DFT results

rhombohedral ordered Pt3Te1.5Se0.5 (R3); r2SCAN meta-GGA; lowest optical phonon frequency at Γ (imaginary shown as negative): 47.61 cm⁻¹
alpha′-Ag3In (Pm-3m), +1% uniaxial strain along [111]; HISS (remark: doubtful: the k-mesh, or the interpolation on it, may be too coarse); lowest optical phonon frequency at Γ (imaginary shown as negative): 93.01 cm⁻¹
tetragonal BiTe3 (P4/mmm); DFT (PBEsol); lowest optical phonon frequency at Γ (imaginary shown as negative): 37.90 cm⁻¹
Zr2Ag3 (I4/mmm); DFT (PBEsol); lowest optical phonon frequency at Γ (imaginary shown as negative): 87.75 cm⁻¹
hexagonal CoMoN2 (P6_3mc); r2SCAN meta-GGA; lowest optical phonon frequency at Γ (imaginary shown as negative): 40.21 cm⁻¹
trigonal SrCdO2 (P3_121); DFT (PBEsol); lowest optical phonon frequency at Γ (imaginary shown as negative): 23.50 cm⁻¹; average electronic part of the relative permittivity: 4.423; static refractive index n(0) averaged over directions: 2.103
Hg4STe3 (P3m1); MACE-MPA-0 (machine-learned potential); lowest optical phonon frequency at Γ (imaginary shown as negative): 19.35 cm⁻¹
trigonal Al2Si (P-3m1); BEEF-vdW; lowest optical phonon frequency at Γ (imaginary shown as negative): 199.7 cm⁻¹
orthorhombic Be2CdSSe2 (Cmc2_1); PBE0; lowest optical phonon frequency at Γ (imaginary shown as negative): 64.16 cm⁻¹
trigonal Sn3SeTe2 (P-3m1), on the lattice of Ge3SeTe2; CHGNet 0.3.0 (machine-learned potential); lowest optical phonon frequency at Γ (imaginary shown as negative): 48.49 cm⁻¹
CaPtAgGe2 (I-4m2); HSE06 hybrid DFT; lowest optical phonon frequency at Γ (imaginary shown as negative): 47.80 cm⁻¹
tetragonal Na2InGaSe4 (I-4), at 1 GPa; PET-OMat-S (machine-learned potential); lowest optical phonon frequency at Γ (imaginary shown as negative): 45.83 cm⁻¹
rhombohedral B2NP (R3m), +0.75% biaxial strain in the (0001) plane; SevenNet-l3i5 (machine-learned potential); lowest optical phonon frequency at Γ (imaginary shown as negative): 178.6 cm⁻¹
epsilon-Mn4N, +1.5% uniaxial strain along [001], other dimensions held; PET-OMat-S (machine-learned potential); lowest optical phonon frequency at Γ (imaginary shown as negative): 68.01 cm⁻¹
zinc-blende BeS (F-43m), +2% biaxial strain in the (110) plane, other dimensions held; DFT (PBEsol); lowest optical phonon frequency at Γ (imaginary shown as negative): 537.2 cm⁻¹
tetragonal ScZr2Mg (I-4m2); DFT (PBEsol); lowest optical phonon frequency at Γ (imaginary shown as negative): 92.36 cm⁻¹; ρ_ab (phonon-limited, 300 K): 62.23 μΩ cm; c-axis ρ_e-ph at 300 K: 95.73 μΩ cm; electron-phonon coupling constant λ: 0.601; electronic mean free path ℓ at 300 K: 2.091 nm
Ta3Cu2Al3 (P3m1); PET-OMat-S (machine-learned potential); lowest optical phonon frequency at Γ (imaginary shown as negative): 79.51 cm⁻¹
TiNi2 (Fd-3m), +0.8% uniaxial strain along [001]; PET-OMAD-S (machine-learned potential); lowest optical phonon frequency at Γ (imaginary shown as negative): 30.18 cm⁻¹
rhombohedral In5NP4 (R3m); SevenNet-0 (machine-learned potential); lowest optical phonon frequency at Γ (imaginary shown as negative): 35.12 cm⁻¹
Hf2Ta2CN (Cmmm); PET-OMAD-S (machine-learned potential); lowest optical phonon frequency at Γ (imaginary shown as negative): 73.92 cm⁻¹
tetragonal CaC4Se4 (I4_1/amd); DFT (PBEsol); lowest optical phonon frequency at Γ (imaginary shown as negative): -33.57 cm⁻¹
tetragonal NbAu2 (I4/mmm); r2SCAN meta-GGA; lowest optical phonon frequency at Γ (imaginary shown as negative): 128.4 cm⁻¹
MgHgSe2 (I-42d); HSE06 hybrid DFT; lowest optical phonon frequency at Γ (imaginary shown as negative): 32.73 cm⁻¹
orthorhombic Ti2Mg (Cmcm), on the lattice of Ti2In; r2SCAN meta-GGA; lowest optical phonon frequency at Γ (imaginary shown as negative): 65.21 cm⁻¹